First-principles data

According to r2SCAN+rVV10, SrBiSb2 in P4/mmm has a per-atom electron population of the occupied Bi(6s) states of 1.9, a band center ε_6s − E$_{F}$ of occupied Bi states of -10.98 eV, a per-atom electron population of the occupied Bi(6p) states of 3.3, a band center ε_6p − E$_{F}$ of occupied Bi states of -2.75 eV, a per-atom electron population of the occupied Sb(5s) states of 1.9 and a band center ε_5s − E$_{F}$ of occupied Sb states of -8.96 eV. According to r2SCAN+U, Ca2CrTa2O8 in P-1 has a per-atom electron population of the occupied Cr(3d) states of 4.3, a mean energy of the filled chromium 3d states measured from the valence band edge of -1.27 eV, a per-atom electron population of the occupied Ta(5d) states of 2.4, a mean energy of the filled tantalum 5d states measured from the valence band edge of -5.48 eV, a per-atom electron population of the occupied O(2p) states of 5.0 and a mean energy of the filled oxygen 2p states measured from the valence band edge of -4.13 eV. According to r2SCAN+rVV10, C7H8O3S in P212121 has a per-atom electron population of the occupied C(2p) states of 2.6, a mean energy of the filled carbon 2p states measured from the valence band edge of -5.57 eV, a per-atom electron population of the occupied H(1s) states of 0.6, a mean energy of the filled hydrogen 1s states measured from the valence band edge of -6.03 eV, a per-atom electron population of the occupied O(2p) states of 4.4 and a mean energy of the filled oxygen 2p states measured from the valence band edge of -4.82 eV. According to r2SCAN+rVV10, C22H24N2O18 in P-1 has a per-atom electron population of the occupied N(2p) states of 3.9 and a mean energy of the filled nitrogen 2p states measured from the valence band edge of -6.57 eV. According to r2SCAN+U, CuMn$_{2}$V$_{3}$(PO$_{4}$)$_{6}$ in P1 has a per-atom electron population of the occupied Cu(3d) states of 9.1, a mean energy of the filled copper 3d states measured from the valence band edge of -2.30 eV, a per-atom electron population of the occupied Mn(3d) states of 5.1, a mean energy of the filled manganese 3d states measured from the valence band edge of -3.05 eV, a per-atom electron population of the occupied V(3d) states of 2.9 and a mean energy of the filled vanadium 3d states measured from the valence band edge of -4.42 eV. According to r2SCAN, Ni$_{3}$Sb$_{2}$Te$_{2}$ in C2/m has a per-atom electron population of the occupied Ni(3d) states of 8.9, a band center ε_3d − E$_{F}$ of occupied Ni states of -2.30 eV, a per-atom electron population of the occupied Sb(5s) states of 1.8, a band center ε_5s − E$_{F}$ of occupied Sb states of -9.69 eV, a per-atom electron population of the occupied Sb(5p) states of 3.4 and a band center ε_5p − E$_{F}$ of occupied Sb states of -3.75 eV. At the r2SCAN level, BaCl$_{2}$F$_{8}$ in I$\bar{4}$ shows a per-atom electron population of the occupied Ba(5p) states of 6.0, a mean energy of the filled barium 5p states measured from the valence band edge of -9.69 eV, a per-atom electron population of the occupied Cl(3p) states of 3.4, a mean energy of the filled chlorine 3p states measured from the valence band edge of -4.46 eV, a per-atom electron population of the occupied F(2p) states of 5.4 and a mean energy of the filled fluorine 2p states measured from the valence band edge of -2.74 eV. At the r2SCAN level, YCu11Al in C2/m shows a per-atom electron population of the occupied Y(4d) states of 2.2, a band center ε_4d − E$_{F}$ of occupied Y states of -2.90 eV, a per-atom electron population of the occupied Cu(3d) states of 9.8, a band center ε_3d − E$_{F}$ of occupied Cu states of -3.19 eV, a per-atom electron population of the occupied Al(3p) states of 2.9 and a band center ε_3p − E$_{F}$ of occupied Al states of -3.75 eV.